DFT results

Within DFT-r2SCAN, Cd2HgS2Se (Cm) is found to have a shortest distance between two atoms of 2.543 Å.
Mg2AsI (No. 156) was studied in DFT-PBE (remark: doubtful: it includes the strain energy of another functional's geometry), where its formation energy equals -0.78 eV/atom.
Na2MnCl4 (Pbam) was studied in DFT-PBE, where its largest spin moment on one atom equals 4.618 μB.
Within PET-OMat-S+D3(BJ) (machine-learned potential), a sheet of BiScSTe2 (R3m) (1 layer) is found to have a cleavage energy of 0.59 J/m2.
Within revPBE, the (010) face of NaO2 (sodium hyperoxide) (No. 58) (13.9 Å thick) is found to have a work function of 4.64 eV.
Within DFT-PBEsol, the (100) face of Si5CGe4 (No. 44) (7.5 Å thick) is found to have a mean distance to the nearest neighbour of 2.186 Å, a distance between the film's outermost nuclei of 6.914 Å and a shortest distance between two atoms of 1.810 Å.
Measurements on KI (Fm-3m) find an electron affinity of 1.2 eV. Within DFT-PBE, the (110) face of CsCl-type potassium iodide (9.2 Å thick) is found to have an electron affinity of 2.00 eV.
Within rev-vdW-DF2, the Te_Se^{×} defect (site 1 of 2) in WMo3Se2Te6 (No. 156) (36-atom supercell) is found to have a mean outward shift of the defect site's first shell of neighbours of 0.085 Å and a largest shift of a host atom of 0.087 Å.
Within PBE+D3(BJ), Sb2SeSI2 (No. 26) is found to have an electron effective mass of 0.33 m_e.
Within DFT-r2SCAN, P substituting for Sb (site 3 of 6) in Ga7AsSb6 (Cm) (1 in 18) is found to have a substitution energy of -0.31 eV.
Within DFT-r2SCAN, ScAgP2S6 (No. 163) is found to have a hole mass (harmonic mean over directions) of 2.197 m_e.
Experiment gives MoC (phase not stated) a work function of 3.8 eV. The (11-20) face of γ-molybdenum monocarbide (No. 187) (10.2 Å thick) was studied in DFT-PBE, where its work function equals 4.22 eV.
The Ga_As^{×} defect (site 1 of 2) in Ga4PAs3 (No. 121) (32-atom supercell) was studied in DFT-PBE, where its mean outward shift of the defect site's first shell of neighbours equals 0.020 Å and its largest shift of a host atom equals 0.055 Å.
SnPbGe2Se4 (No. 6) was studied in r2SCAN+rVV10, where its formation energy equals -0.38 eV/atom.
The (110) face of indium aluminum phosphide InAlP2 (No. 26) (10.4 Å thick) was studied in DFT-PBEsol, where its electron affinity equals 3.96 eV.
Within DFT-PBE, the (110) face of H4FeO2Cl2 (No. 12) (11.5 Å thick) is found to have a largest spin moment on one atom of 3.569 μB.
ZrS2 (zirconium disulphide) (No. 14) was studied in GFN1-xTB (tight binding), where its volume equals 21.1 Å³/atom.
The (0001) face of heazlewoodite (trinickel disulphide) (9.3 Å thick) was studied in DFT-r2SCAN (remark: doubtful: it includes the strain energy of another functional's geometry), where its surface energy equals 1.44 J/m2.
Within AM05, the (11-20) face of Ta2AsP (No. 187) (10.0 Å thick) is found to have a work function of 4.00 eV.
The Mo_Ta defect in potassium tantalum niobium oxide K2TaNbO6 (No. 99) (on 1 of 4 sublattice sites) was studied in DFT-PBE (remark: doubtful: the moment doesn't fit the electron count, so bands are partly filled on this k-mesh), where its net spin moment of the cell equals 0.556 μB and its largest spin moment on one atom equals 0.333 μB.
Within DFT-PBEsol, Pd substituting for Cu in LaCu2Si2 (I4/mmm) (25% Pd) (remark: doubtful: the k-mesh, or the interpolation on it, may be too coarse) is found to have a density of states within about 0.4 eV of the Fermi level of 0.349 states/eV per atom.
Within PBE+D2, the indium aluminum gallium sulfide In2AlGaS6 (No. 146) (remark: doubtful: it includes the strain energy of another functional's geometry) is found to have an energy of mixing from InGaS3 and InAlS3 in the R32 structure of -1.040 meV/atom.
A two-dimensional structure of Sn4TeSSe2 was studied in DFT (LDA), where its lattice constant a equals 4.236 Å, its mean distance to the nearest neighbour equals 2.696 Å, its height between the outermost atoms equals 2.983 Å, its mean distance from S to its nearest neighbour equals 2.538 Å and its mean distance from Te to its nearest neighbour equals 2.914 Å.
Measurements on MgF2 (P42/mnm) find a band gap of 12.0 eV. tetragonal magnesium difluoride was studied in HSE06@PBE, where its calculated widest gap near the Fermi level equals 9.282 eV and its calculated gap between filled and empty levels equals 9.282 eV.